Simulation summary

According to r2SCAN, the LaSeS(112̄) surface (space group P2₁/c, monoclinic) has a surface energy of 0.60 J/m².